DFT results

formula, case, method, remark, result
Al in the symmetric tilt Σ3(111)/[1-10] GB of fcc Rh, Γ = 1/0.75 atoms/nm², DFT (r2SCAN), only its sign was checked against measurements; the host has moments that may be an artifact, "Rice-Wang strengthening energy per solute atom (positive = strengthening, negative = embrittling), solute in its most stable site on either fracture surface -0.20 eV; change in work of separation per unit area (solute at its most stable site on either fracture surface) -0.04 J/m2"
aqueous scission of the silicon–nitrogen bond in Si(NH2)3-NHSi(CH3)3 (a molecular model for SiCN) by HF in the presence of H3O⁺, "explicit solvation by 3 extra waters, 1 molar etchant in preassociated form, associative channel", r2SCAN-D4/SMD//B3LYP-D4, this method missed its lab check, "Gibbs free energy of the third intermediate (adduct) relative to the separated reactants at 25 °C -159.4 kJ mol⁻¹; ΔG(TS4) vs. separated reactants (H transfer, 25 °C) -142.3 kJ mol⁻¹; G_rel of the 4th intermediate (adduct, 25 °C, separated reactants as reference) -139.1 kJ mol⁻¹; ΔG(TS5) vs. separated reactants (H transfer, 25 °C) -127.7 kJ mol⁻¹; ΔG of the fifth intermediate (adduct) vs. separated reactants at 25 °C -144.4 kJ mol⁻¹; ΔG‡ of the Si-N bond-breaking transition state TS6 with respect to the separated reactants at 25 °C -112.6 kJ mol⁻¹"